Computed values

With PBE, we obtain for MoSi2-type Ti2Zn [I4/mmm] a ρ_calc of 5.465 g/cc, a mean nearest-neighbor separation of 2.774 angstrom, a lattice parameter a of 3.004 angstrom, a c-axis length of 10.85 angstrom and an avg. NN distance at the Ti site (12 neighbors) of 2.866 angstrom. When it is measured, a = 3.04, c = 10.7 Å (MoSi2 type). Calculations on ZrSiO4 [P21] with PBE yield a ρ_calc of 2.892 g/cc, a mean nearest-neighbor separation of 1.763 angstrom, a lattice parameter a of 5.992 angstrom, a b-axis length of 4.235 angstrom, a c-axis length of 8.294 angstrom and a lattice angle β of the conventional cell of 90.00 degrees. When ZrSiO4 (zircon, I41/amd) is measured, the density is 4.65 g/cm³ (specific gravity).